DFT results

orthorhombic RuTcY(011) surface (space group Cmcm) by DFT-r2SCAN => vacuum work function 3.4 eV